Relaxed structures from a DFT study of an O vacancy near the interface of amorphous Al2O3 on monolayer MoS2

They can include metastable forms and reference structures, such as a clean host or a free molecule. Learned potentials proposed many of the starting structures, and made any amorphous part.

A periodic cell (Al60H8Mo16O94S32), relaxed in r2SCAN+rVV10:
210
Lattice="12.6898 0 0 0 10.9897 0 0 0 19.6064" pbc="T T T"
S 3.676 1.646 1.528
S 6.846 1.644 1.526
S 10.019 1.642 1.53
S 5.257 4.386 1.528
S 8.431 4.39 1.521
S 11.616 4.389 1.521
S 0.508 7.137 1.506
S 3.685 7.127 1.518
S 6.845 7.135 1.53
S 10.01 7.145 1.52
S 2.103 9.88 1.534
S 5.265 9.882 1.526
S 8.43 9.884 1.526
S 11.576 9.882 1.541
S 0.479 1.655 1.603
S 2.082 4.383 1.553
Mo 2.096 0.73 3.091
Mo 5.26 0.727 3.083
Mo 8.429 0.724 3.083
Mo 11.594 0.717 3.102
Mo 0.497 3.493 3.123
Mo 3.675 3.472 3.097
Mo 6.848 3.475 3.086
Mo 10.023 3.486 3.081
Mo 2.092 6.225 3.078
Mo 5.262 6.214 3.088
Mo 8.434 6.218 3.08
Mo 11.607 6.228 3.064
Mo 0.489 8.963 3.07
Mo 3.689 8.954 3.081
Mo 6.851 8.97 3.087
Mo 10.011 8.97 3.095
S 3.678 1.636 4.644
S 6.845 1.643 4.645
S 10.015 1.654 4.633
S 8.437 4.39 4.645
S 11.594 4.428 4.632
S 0.5 7.138 4.631
S 3.677 7.129 4.645
S 6.849 7.135 4.643
S 10.024 7.134 4.636
S 2.083 9.859 4.602
S 5.262 9.884 4.643
S 0.5 1.642 4.663
S 2.096 4.409 4.661
S 5.264 4.384 4.651
S 8.429 9.888 4.653
S 11.605 9.873 4.651
H 2.043 10.682 6.576
H 8.347 7.018 6.767
H 8.928 1.666 6.933
O 11.383 3.508 7.282
O 2.256 2.642 7.352
H 3.701 2.178 7.498
O 2.281 10.913 7.486
O 11.665 6.531 7.718
O 8.539 6.911 7.71
O 10.563 9.128 7.666
O 12.326 0.65 7.792
O 9.395 1.569 7.766
O 4.701 2.056 7.79
O 0.73 8.887 7.87
O 6.718 4.567 7.999
O 3.945 4.842 8.034
O 1.103 5.342 8.041
Al 11.171 2.009 8.07
Al 1.325 1.386 8.191
Al 12.043 4.822 8.159
Al 10.258 7.528 8.193
Al 11.993 9.895 8.222
Al 2.301 4.088 8.322
Al 0.744 7.125 8.292
O 2.737 7.596 8.302
Al 5.312 3.675 8.416
O 4.617 9.912 8.399
Al 2.456 9.378 8.467
Al 7.159 6.098 8.605
O 5.646 7.151 8.573
Al 5.219 0.582 8.712
Al 3.98 6.456 8.745
O 6.844 1.166 9.085
O 0.415 2.735 9.249
Al 8.618 1.46 9.397
Al 5.541 8.739 9.364
O 2.3 1.137 9.677
O 10.665 1.945 9.804
O 11.577 4.747 9.883
O 10.12 7.199 9.898
O 0.227 7.301 10.005
O 12.019 9.948 10.021
O 2.681 3.836 10.051
O 9.311 0.007 10.155
O 5.279 3.426 10.184
O 2.14 9.676 10.234
O 7.605 6.212 10.315
O 6.877 9.377 10.252
O 4.854 0.59 10.483
O 3.73 6.197 10.502
Al 1.669 2.522 10.592
O 8.02 2.586 10.656
Al 11.801 3.095 10.668
Al 11.533 6.329 10.735
Al 11.075 0.276 10.785
Al 3.112 0.186 10.93
Al 6.225 1.953 10.864
O 4.635 8.603 10.872
Al 0.552 8.843 10.902
Al 4.008 4.496 11.094
Al 8.213 10.096 11.126
Al 8.956 7.14 11.315
O 12.511 1.172 11.391
Al 3.419 7.581 11.623
Al 5.613 9.972 11.745
O 0.563 3.327 11.812
Al 6.846 5.636 11.791
O 9.172 8.824 11.849
O 7.036 0.205 11.996
O 2.572 1.704 12.1
Al 8.848 3.14 12.079
O 10.585 3.463 12.053
O 10.228 6.176 12.083
O 1.758 7.946 12.126
O 5.323 4.996 12.285
O 12.566 5.733 12.261
O 12.055 8.464 12.334
O 3.898 10.393 12.401
O 10.555 10.841 12.509
O 5.85 2.309 12.622
O 2.887 4.413 12.612
O 7.707 4.334 12.685
O 7.752 6.814 12.748
Al 0.698 1.629 12.86
Al 10.548 9.137 13.049
Al 1.014 4.481 13.09
Al 10.954 4.909 13.082
Al 0.454 7.201 13.133
O 8.792 1.827 13.222
O 6.202 9.045 13.176
O 4.016 7.155 13.302
Al 7.064 1.27 13.626
Al 3.196 2.73 13.598
O 1.368 0.072 13.702
Al 10.304 1.088 13.708
Al 6.079 3.842 13.69
Al 3.109 10.843 13.847
Al 3.397 5.622 14.008
O 11.99 1.58 14.096
O 1.474 2.893 14.125
Al 8.121 5.736 14.105
O 1.571 5.912 14.142
Al 4.913 8.416 14.162
O 12.19 4.375 14.313
O 9.643 4.793 14.31
O 4.326 3.91 14.477
O 9.457 8.668 14.481
O 3.714 1.309 14.64
O 12.098 7.182 14.67
O 6.853 2.638 14.828
O 6.558 5.275 14.806
Al 7.497 9.16 14.765
O 6.947 10.921 14.806
O 3.645 9.515 14.904
O 11.699 9.785 14.897
Al 0.242 0.011 15.052
O 9.777 0.469 15.227
Al 12.599 2.864 15.39
O 6.029 8.265 15.497
Al 0.059 5.675 15.67
O 8.476 6.582 15.719
O 3.659 5.904 15.806
Al 10.133 7.161 15.769
Al 9.916 4.373 16.042
Al 12.545 8.417 15.979
Al 10.036 9.835 16.032
O 0.524 1.319 16.24
O 10.815 2.849 16.249
Al 4.424 4.361 16.249
O 1.153 9.671 16.161
Al 4.084 1.458 16.39
O 11.013 5.703 16.403
O 8.252 9.647 16.439
O 0.685 4.149 16.483
Al 2.884 9.55 16.491
Al 7.072 0.045 16.65
Al 7.023 2.777 16.593
Al 7.101 5.533 16.594
O 0.976 7.041 16.62
Al 9.856 1.43 16.695
O 3.36 3.033 16.806
O 8.341 4.152 16.784
O 10.908 8.386 16.773
O 5.736 1.338 16.879
O 5.91 4.116 17.054
Al 2.649 6.644 17.106
O 3.025 0.217 17.192
O 8.162 1.465 17.152
Al 5.579 8.104 17.191
O 3.647 8.172 17.314
O 10.581 0.029 17.491
Al 1.98 3.842 17.617
Al 1.373 0.798 17.664
O 6.336 6.678 17.678
O 5.954 9.814 17.692
H 11.351 10.882 18.072
O 2.645 5.311 18.195
H 5.419 10.261 18.358
O 1.537 2.373 18.546
O 0.373 10.836 18.695
H 0.581 9.956 19.01
H 1.049 2.364 19.391

A periodic cell (Al120H16Mo32O187S64, charge +2), relaxed in HSE06+D3(BJ):
419
Lattice="12.6898 10.9897 0 -12.6898 10.9897 0 0 0 19.6064" pbc="T T T"
S -4.362 4.536 1.55
S -5.949 7.283 1.549
S -7.53 10.03 1.542
S -5.955 12.783 1.543
S -2.786 12.777 1.544
S 3.572 12.778 1.54
S 6.741 12.777 1.547
S -4.377 15.526 1.54
S -1.195 15.528 1.527
S 1.971 15.526 1.544
S 5.156 15.525 1.536
S -2.801 18.288 1.541
S 0.391 18.282 1.52
S 3.576 18.267 1.531
S 0.36 1.808 1.628
S -1.187 4.538 1.566
S 1.963 4.533 1.587
S 5.142 4.534 1.554
S -2.785 7.289 1.556
S 0.393 7.282 1.554
S 3.568 7.27 1.556
S 6.728 7.282 1.557
S -10.701 10.033 1.56
S -4.367 10.029 1.552
S -1.219 10.023 1.568
S 1.99 10.018 1.573
S 5.157 10.022 1.554
S 8.318 10.029 1.559
S 11.456 10.038 1.574
S -9.125 12.789 1.552
S 0.366 12.787 1.599
S 9.908 12.78 1.569
Mo -2.782 3.63 3.101
Mo 0.384 3.639 3.139
Mo 3.564 3.62 3.104
Mo -4.37 6.365 3.088
Mo -1.195 6.374 3.092
Mo 1.979 6.371 3.101
Mo 5.149 6.359 3.098
Mo -9.111 9.101 3.074
Mo -5.951 9.115 3.089
Mo -2.79 9.118 3.103
Mo 0.377 9.11 3.095
Mo 3.579 9.1 3.093
Mo 6.739 9.113 3.099
Mo 9.895 9.115 3.106
Mo -10.707 11.872 3.093
Mo -7.538 11.863 3.08
Mo -4.373 11.865 3.084
Mo -1.21 11.858 3.096
Mo 1.983 11.872 3.083
Mo 5.151 11.863 3.082
Mo 8.315 11.861 3.095
Mo 11.478 11.856 3.122
Mo -5.957 14.608 3.088
Mo -2.78 14.62 3.074
Mo 0.383 14.631 3.097
Mo 3.566 14.613 3.075
Mo 6.736 14.611 3.084
Mo -4.372 17.352 3.081
Mo -1.198 17.366 3.053
Mo 1.978 17.365 3.065
Mo 5.15 17.352 3.08
Mo 0.372 20.099 3.073
S -4.375 4.537 4.631
S 5.155 4.527 4.637
S -1.21 4.567 4.639
S -5.959 7.281 4.625
S -2.785 7.284 4.628
S 0.39 7.286 4.635
S 3.569 7.277 4.64
S 6.741 7.275 4.633
S -10.718 10.008 4.571
S -7.541 10.031 4.62
S -4.376 10.04 4.634
S -1.201 10.033 4.638
S 1.979 10.027 4.593
S 5.153 10.036 4.63
S 8.316 10.032 4.644
S 11.492 10.015 4.642
S -9.113 12.769 4.621
S -5.957 12.777 4.625
S -2.788 12.795 4.611
S 0.389 12.786 4.624
S 3.568 12.784 4.608
S 6.729 12.782 4.625
S 9.892 12.788 4.636
S -4.364 15.521 4.622
S 1.984 15.544 4.612
S 5.148 15.522 4.617
S -1.205 15.565 4.596
S -2.778 18.258 4.617
S 0.386 18.268 4.604
S 3.562 18.266 4.614
S 0.392 1.784 4.653
S 1.988 4.549 4.655
H -10.636 10.578 6.554
H 2.329 10.667 6.562
H -4.23 6.995 6.788
H -4.2 17.771 6.885
H 9.21 13.025 7.122
O -1.152 14.347 7.116
H -9.445 13.269 7.324
O 2.278 2.573 7.362
O -1.303 3.507 7.367
H -3.375 11.256 7.353
H 3.912 13.165 7.354
O 2.11 13.689 7.383
O -10.374 10.825 7.452
O 2.415 10.899 7.503
O -0.991 6.611 7.723
O -4.072 6.951 7.738
O -3.278 12.15 7.697
O 4.826 13.081 7.708
O -2.025 19.848 7.738
O -2.087 9.225 7.797
O -7.916 12.989 7.785
O -4.085 17.721 7.841
O -0.318 0.552 7.853
O 0.802 8.911 7.92
O -0.334 11.687 7.921
O 9.55 12.617 7.919
Al -1.667 12.941 7.927
O 1.27 16.349 7.903
O 0.79 19.78 7.893
Al 1.382 12.275 8.05
Al -0.355 15.543 8.046
O 6.868 15.572 7.996
O 4.11 15.865 7.979
O -0.991 17.212 8.014
O 3.856 4.738 8.117
Al -0.677 4.895 8.127
O 1.088 5.318 8.075
O -6.04 15.51 8.086
Al 1.378 1.232 8.207
Al -2.388 7.593 8.247
Al 2.499 15.148 8.203
Al -0.662 20.761 8.231
Al -1.305 2.03 8.255
Al 0.8 7.124 8.32
Al -0.608 9.91 8.324
O 2.834 18.555 8.315
O 2.761 7.554 8.37
Al -10.125 9.324 8.449
O -8 9.901 8.393
O 4.621 9.864 8.444
Al -7.431 14.549 8.427
Al 5.457 14.704 8.392
Al 0.793 18.043 8.374
Al -2.369 18.293 8.351
Al 2.202 4.005 8.462
Al 2.544 9.343 8.515
Al -5.432 6.113 8.636
O 5.634 7.085 8.626
O -6.936 7.16 8.59
Al 5.225 11.549 8.663
Al -7.401 11.589 8.692
Al -5.55 17.006 8.692
Al 3.975 6.354 8.781
Al 4.102 17.469 8.757
O 6.838 12.086 9.066
O 0.465 2.667 9.153
O -5.753 12.079 9.17
Al 5.527 8.669 9.403
Al -7.05 8.765 9.358
Al 8.575 12.379 9.4
Al -3.999 12.506 9.427
O -2.302 13.364 9.537
O 0.061 14.512 9.51
O -10.317 12.054 9.66
O 1.863 12.286 9.726
O -1.108 4.832 9.866
O -2.541 7.224 9.939
O 2.741 14.881 9.944
O -1.792 1.898 10.013
O 0.285 7.292 10.024
O -0.64 20.848 10.02
O -0.568 9.888 10.121
O -2.541 18.094 10.087
O 0.296 18.306 10.073
O 2.568 3.7 10.157
O -5.693 9.34 10.25
O -10.435 9.624 10.212
O 2.171 9.775 10.227
O 9.346 10.999 10.179
O -7.465 14.324 10.216
O 5.351 14.508 10.155
O 6.846 9.349 10.287
O -3.267 11.088 10.308
O 4.654 11.855 10.295
O -5.044 6.185 10.359
O -5.1 17.18 10.402
O 3.715 6.077 10.529
O -7.763 11.505 10.507
Al 1.536 13.82 10.541
O 3.778 17.202 10.498
Al 1.554 2.304 10.635
O 8.001 13.53 10.632
Al -0.976 3.306 10.733
O -4.703 13.578 10.708
Al -1.123 6.4 10.79
Al 11.252 11.238 10.83
Al 6.161 12.955 10.836
Al -1.103 13.9 10.76
O 4.635 8.505 10.918
O -7.957 8.598 10.856
Al -9.498 11.144 10.939
Al 3.015 11.352 10.869
Al -6.445 12.903 10.871
Al 0.695 19.896 10.885
Al 0.667 8.787 10.95
Al -1.638 10.936 11.003
Al 3.96 4.357 11.109
Al 8.206 10.105 11.117
Al 4.044 15.498 11.071
Al -4.427 10.092 11.166
Al -1.116 17.891 11.157
O 0.217 0.828 11.386
Al -3.727 7.137 11.359
O -0.575 12.276 11.373
Al -3.805 18.125 11.466
Al 3.472 18.624 11.596
Al 3.463 7.437 11.655
O 0.447 3.18 11.833
Al -5.849 5.615 11.82
Al 5.606 9.856 11.798
Al -7.029 9.954 11.765
Al -5.91 16.581 11.843
O -3.467 8.812 11.891
O 9.125 8.847 11.915
O 0.448 14.264 11.898
O -2.212 14.717 11.901
O -2.19 3.563 12.046
O -5.594 11.137 12.048
O 6.948 11.158 11.961
O 2.456 12.718 12.048
O 1.826 7.898 12.125
O -10.077 12.617 12.141
Al -3.878 14.144 12.11
Al 8.798 14.093 12.073
O 1.804 19.004 12.148
O -0.097 5.661 12.24
O -2.406 6.266 12.154
O -0.124 16.729 12.239
O 5.276 4.902 12.31
O -0.568 8.381 12.346
O 3.936 10.504 12.268
O 5.29 15.997 12.331
O -0.65 19.337 12.257
O -8.766 10.324 12.414
O -2.448 17.421 12.396
O 10.659 10.792 12.501
O 2.889 15.3 12.523
O 2.856 4.306 12.634
O -6.797 13.228 12.643
O 5.821 13.285 12.59
O -2.074 10.658 12.685
O -5.022 15.304 12.731
O 7.667 15.278 12.677
O -4.928 6.778 12.775
O 7.673 6.769 12.819
Al 0.646 12.62 12.81
Al 0.747 1.499 12.914
Al 0.989 4.38 13.091
Al -1.765 4.944 13.128
Al 0.522 7.106 13.141
Al 1.015 15.432 13.125
Al -1.749 15.973 13.121
Al -2.117 20.087 13.12
O -6.465 9.014 13.203
Al -2.08 8.956 13.188
O 6.176 8.967 13.208
O 8.789 12.735 13.164
O -3.811 12.791 13.203
Al 0.622 18.127 13.175
O 4.049 18.153 13.236
O 4.034 7.046 13.324
O 1.315 11.016 13.573
Al -5.582 12.213 13.634
Al 7.032 12.215 13.588
Al -9.511 13.647 13.618
Al 3.164 13.688 13.578
Al 3.085 10.789 13.725
Al 10.296 12.014 13.691
Al -6.633 14.749 13.713
Al 6.039 14.787 13.713
O -11.292 10.987 13.786
Al -2.383 11.976 13.764
Al -9.555 10.795 13.855
Al 3.537 16.551 13.896
Al 3.398 5.508 14.008
O 1.692 16.854 14.032
O -0.716 1.528 14.059
O 1.448 2.815 14.128
Al -4.603 5.707 14.141
O 1.583 5.832 14.11
O -0.724 12.553 14.062
O 1.449 13.856 14.131
Al -4.616 16.639 14.14
Al 4.901 8.311 14.187
Al -7.775 8.384 14.165
O -0.525 4.33 14.306
O -3.087 4.777 14.316
O -0.503 15.372 14.313
O -3.082 15.693 14.307
O 4.313 3.822 14.493
O -3.241 8.524 14.548
O 9.444 8.582 14.517
O 3.679 12.225 14.545
O 4.274 14.858 14.481
O -0.55 7.122 14.641
O -0.439 18.131 14.648
O -8.968 12.244 14.655
Al -5.212 9.122 14.775
Al 7.466 9.109 14.765
O 3.619 9.457 14.784
O -5.709 10.884 14.819
O 6.952 10.866 14.766
O -5.794 13.572 14.833
O 6.835 13.562 14.789
O -6.181 16.186 14.834
O 6.532 16.21 14.791
O -1.012 20.69 14.822
O -9.045 9.47 14.917
O -1.021 9.707 14.898
Al 0.256 10.898 14.99
Al -12.46 10.903 15.076
O 9.76 11.393 15.196
O -2.923 11.399 15.273
Al -0.139 2.8 15.376
Al -0.119 13.788 15.371
O -6.665 8.236 15.503
O 6.012 8.222 15.515
Al 0.011 5.616 15.675
Al -0.01 16.613 15.715
O 3.759 16.962 15.656
O -4.285 17.491 15.744
O 3.636 5.817 15.796
O -4.284 6.493 15.789
Al -2.686 18.141 15.826
Al -2.667 7.124 15.867
Al -2.844 4.331 16.042
Al -0.159 8.332 15.966
O 1.163 9.569 16.008
Al 10.013 9.793 16.028
Al -2.816 15.304 16.034
Al -0.147 19.316 15.981
Al -2.66 9.784 16.084
O 1.122 20.564 16.144
O 0.454 1.249 16.237
O -1.936 2.804 16.208
O 0.508 12.217 16.179
O -1.897 13.791 16.245
Al 4.399 4.288 16.264
Al 4.066 12.357 16.285
O -1.731 5.663 16.391
Al 2.873 9.475 16.387
O 8.231 9.591 16.422
Al -8.624 12.387 16.404
Al 4.253 15.37 16.371
O -1.744 16.684 16.357
O 0.639 4.083 16.471
Al -9.836 9.513 16.489
O -4.442 9.587 16.451
O 0.613 15.074 16.5
Al -5.683 5.444 16.592
O 0.946 6.962 16.62
Al 7.045 10.977 16.62
Al -5.682 13.696 16.601
Al 6.954 13.7 16.556
Al -5.644 16.439 16.619
Al -5.625 10.976 16.662
Al -2.846 12.369 16.732
Al 9.809 12.37 16.662
O 3.281 13.867 16.699
O 0.975 17.906 16.658
O 3.329 2.967 16.81
O -4.421 4.073 16.772
O -1.784 8.327 16.793
O 5.701 12.243 16.812
O -4.374 15.082 16.8
O -1.789 19.33 16.752
O -6.968 12.261 16.872
Al 2.702 17.589 16.949
O 5.817 15.022 17.003
Al 2.624 6.577 17.078
O 3.01 11.115 17.095
O 8.118 12.394 17.113
O -6.807 15.019 17.069
Al -7.138 8.047 17.183
Al 5.553 8.045 17.2
O 3.624 8.112 17.235
O -9.723 11.166 17.184
O -4.542 12.396 17.177
O -9.073 8.13 17.296
O -2.124 10.965 17.525
O 10.548 10.971 17.452
Al 1.959 14.686 17.53
Al 1.947 3.793 17.597
Al 1.38 11.711 17.6
O -6.45 6.592 17.668
O 6.281 6.607 17.681
O -6.74 9.742 17.707
O 5.945 9.749 17.695
Al -11.363 11.768 17.667
O 2.931 16.089 17.826
H 11.316 10.835 18.037
H -1.331 10.81 18.068
O 2.626 5.25 18.168
H -7.201 10.153 18.442
H 5.436 10.192 18.377
O 1.497 2.344 18.547
O 0.372 10.697 18.543
O 1.526 13.272 18.518
O -12.397 10.788 18.62
H 0.668 10.134 19.256
H 0.984 13.268 19.328
H 0.578 21.126 19.256
H 0.968 2.354 19.363
